DFT results

NeSrTa2O6 (Amm2) by HSE06 -> calculated band gap 3.96 eV
SrCuTeF (P4/nmm) by HSE06 -> calculated band gap 2.52 eV
NaAlGe (P4/nmm) by r²SCAN -> calculated band gap 0.00 eV
Tl2MgSnS4 (I-42m) by HSE06 -> calculated band gap 1.45 eV
Cs2Ag3ZrF12 (R-3m) by r²SCAN -> calculated band gap 0.64 eV
Li4BiSe2I3 (P3m1) by HSE06 -> calculated band gap 1.76 eV
BaCu2S2 (C2/m) by HSE06 -> calculated band gap 1.56 eV; vs lab value: BaCu2S2 (phase not stated): band gap 2.3 eV
beta-K2CO3 by HSE06 -> calculated band gap 5.79 eV
Cu3Fe5S9 (P1) by r²SCAN -> calculated band gap 0.47 eV
Rb2PdCl4 (P4/mmm) by r2SCAN+rVV10 -> calculated band gap 1.85 eV
NaBaPtF (P4/nmm) by HSE06 -> calculated band gap 1.80 eV
cubic perovskite RbMgF3 by HSE06 -> calculated band gap 9.46 eV
diaspore (AlO(OH)) by DD-r2SCANH -> calculated band gap 9.87 eV
Rb2MgSi4 (F-43m) by r²SCAN -> calculated band gap 1.78 eV
LaScSe3 (Pnma) by HSE06 -> calculated band gap 2.24 eV
SrPbP2Se6 (Pc) by HSE06 -> calculated band gap 2.66 eV